Simulation summary

According to HSE06, CaAgAu3 (space group Cmcm) has a calculated band gap of 0.00 eV. At the r2SCAN+U+rVV10 level, Cu3(TeO3)2Cl2 (space group C2/m) shows an electrons per atom (filled shells, Cu 3d) of 9.2, a band centre from the valence band top (filled shells, Cu 3d) of -3.34 eV, an electrons per atom (filled shells, Te 5s) of 1.3, a band centre from the valence band top (filled shells, Te 5s) of -8.66 eV, an electrons per atom (filled shells, Te 5p) of 2.0 and a band centre from the valence band top (filled shells, Te 5p) of -4.34 eV. According to r2SCAN, Ti2IrPdCu2Al2 (space group P-4m2) has a calculated band gap with spin-orbit coupling of 0.00 eV. According to r2SCAN+U, CaMg4V3O12 (space group Cc) has an other spins edge below the valence band top of 2.21 eV and an other spins edge above the conduction band bottom of 0.02 eV.